Computed values

According to r²SCAN ΔSCF on r²SCAN+rVV10 geometries, a Cl atom (in Cl4Mo; bonded to Mo; one of 2 alike) of the adsorbed product of the step MoCl5 → MoCl4* + Cl* on pristine (0001) facet of α-phase Al2O3 (coverage 0.73 per nm²) (remark: not checked against measurements; the product may have lower forms) has a ΔBE(Cl 2p3/2) vs. Cl bonded to H in HCl(g) of -4.20 eV, a Cl 2p3/2 binding-energy shift excluding final-state relaxation, relative to Cl bound to H in gaseous HCl of -1.10 eV and a screening contribution to the Cl 2p3/2 binding energy shift with respect to Cl bound to H in gaseous HCl of -3.10 eV.
At the PBEsol ΔSCF on r²SCAN+rVV10 geometries level, a Cl atom (in C3H7Cl2Si; bonded to Si, and to Hf of the surface; one of 2 alike) of the adsorbed product of the step O-H* + Si(nPr)Cl3 → O-Si(nPr)Cl2* + HCl on hydroxylated monoclinic HfO2(-111), with 2.3 terminal OH and 2.3 bridging OH per nm² (coverage 0.76 per nm²) (remark: not checked against measurements; the product may have lower forms) shows a core-level Cl 2p3/2 binding-energy shift (relative to Cl bonded to Si in gaseous Si(nPr)Cl3) of -2.14 eV.
According to RPBE ΔSCF on r²SCAN+rVV10 geometries, a Cl atom (bonded to 3 Ru of the surface) of reacted ClF3 (split into Cl (on Ru) and 3 × F (on Ru)) on (2×2)-O_hcp/Ru(0001) at θ_O = 0.25 (coverage 0.99 per nm²) (remark: not checked against measurements; other products may be lower) has a shift in Cl 2p3/2 core ionisation energy (binding energy plus adsorbate-free surface work function) relative to chlorine attached to 3 F in ClF3 gas of -8.86 eV.
According to PBEsol ΔSCF on r²SCAN+rVV10 geometries, a Cl atom (bonded to Ti, and to Ir of the surface; one of 3 alike) of intact adsorbed TiCl4 on clean Ir(111) surface (coverage 0.98 per nm²) (remark: not checked against measurements) has a Cl 2p3/2 binding energy shift relative to Cl bonded to Ti in gas-phase TiCl4 (work function of the adsorbate-free surface added) of -2.13 eV.
According to RPBE ΔSCF on r²SCAN+rVV10 geometries, a Cl atom (bonded to Si; one of 2 alike) of intact adsorbed Si2Cl6 on pristine RuAl (110) facet (coverage 1.00 per nm²) (remark: not checked against measurements; at best metastable, as a reacted form is lower; a charge-transfer final state, so the main line may lie higher) has a Cl 2p3/2 binding energy shift relative to Cl bonded to Si in gas-phase Si2Cl6 (work function of the adsorbate-free surface added) of -1.33 eV.
At the HSE06 ΔSCF on r²SCAN+rVV10 geometries level, a Cl atom (in Cl3HfOZn; bonded to Hf; one of 3 alike) of the adsorbed product of the step Zn-O-H* + HfCl4 → Zn-O-HfCl3* + HCl (earlier: ZnMe2 binds at O-H and loses Me as CH4, then H2O replaces the grafted group's Me with OH, releasing CH4) on SiO2(101) (α-cristobalite, single SiOH: 4.9 nm⁻²) (coverage 0.61 per nm²) (remark: not checked against measurements; the product may have lower forms) shows a ΔBE(Cl 2p3/2) vs. Cl bonded to Hf in HfCl4(g) of -1.06 eV.
At the PBEsol ΔSCF on r²SCAN+rVV10 geometries level, a Cl atom (in Cl3Si; bonded to Si, and to Mo of the surface) of the adsorbed product of the step SiCl4 → SiCl3* + Cl* on clean Mo(110) surface (coverage 0.89 per nm²) (remark: not checked against measurements; the product may have lower forms) shows a Cl 2p3/2 binding energy shift relative to Cl bonded to Si in gas-phase SiCl4 (work function of the adsorbate-free surface added) of -2.61 eV.
At the HSE06 ΔSCF on r²SCAN+rVV10 geometries level, a Cl atom (bonded to B) of intact adsorbed BCl3 on clean amorphous InGaZnO4 surface (coverage 0.86 per nm²) (remark: not checked against measurements; one small patch, and a learned potential made the glass; partly dissociated, with a bond stretched by over 18%; at best metastable, as a reacted form is lower) shows a ΔBE(Cl 2p3/2) vs. Cl bonded to B in BCl3(g) of -1.60 eV.